Calculated properties

We ran one-shot HSE06 on r2SCAN+rVV10 orbitals and geometries on a vacuum-separated Hf0.5Zr0.5O2 (110) slab containing 6 cation planes and constructed from the tetragonal structure (space group P42/nmc) (hkl relative to a 3.6 Å × 3.6 Å × 5.2 Å cell, alternating Hf and Zr cation planes, each surface covered with 1 H2O per 26 Å² cell) (remark: not checked against measurements; it may have no barrier to the lower form; only metastable) and found that its total energy referenced to the bulk monoclinic (P21/c) crystal and isolated H2O molecules at T = 0 K is 331.3 meV per cation.